Formula  Space group  Case  Functional  Theoretical VBM–CBM gap [eV]  observed
SnO (tin monoxide)  Cmce  -  HSE06  2.1  SnO (P4/nmm): band gap 0.7 eV (indirect, approximate)
HfSSe  P3m1  -  B3PW91  1.7  -
Ta<sub>3</sub>AlC<sub>2</sub> MAX phase  -  -2.4% biaxial strain parallel to (10-10)  PBE  0.0  -
Sc<sub>2</sub>CS  P3m1  -  LDA  1.2  -